## rhombohedral PdCoO2(0001)/hexagonal BeO(11-20)
r²SCAN+rVV10 results
minimum distance across the interface d_min: 2.11 Å
dipole potential step across the interface: 0.44 eV

## orthorhombic ZrSi(010)/rock-salt NiO(100)
r²SCAN+rVV10 results
minimum distance across the interface d_min: 1.77 Å
dipole potential step across the interface: 0.49 eV

## P-3m1 ZrTe2(0001) on Pnma LaYO3(110)
r²SCAN+rVV10 results
minimum distance across the interface d_min: 2.88 Å
dipole potential step across the interface: 0.82 eV

## hexagonal LiPd(10-11)/cubic La2Hf2O7(110)
r²SCAN+rVV10 results
minimum distance across the interface d_min: 1.90 Å
dipole potential step across the interface: 0.75 eV

## Pmmn Ag3Sn(001) on I41/amd ZrSiO4(110)
r²SCAN+rVV10 results
minimum distance across the interface d_min: 2.29 Å
dipole potential step across the interface: -0.18 eV

## Immm Nb3B4(011) on Fm-3m MgSe(100)
r²SCAN+rVV10 results
minimum distance across the interface d_min: 2.63 Å
dipole potential step across the interface: 1.35 eV

## hexagonal TaSi2(0001)/orthorhombic LaOS(111)
r²SCAN+rVV10 results
minimum distance across the interface d_min: 1.89 Å
dipole potential step across the interface: 1.41 eV

## cubic LaRu2(111)/tetragonal MgF2(101)
r²SCAN+rVV10 results
minimum distance across the interface d_min: 2.59 Å
dipole potential step across the interface: -0.10 eV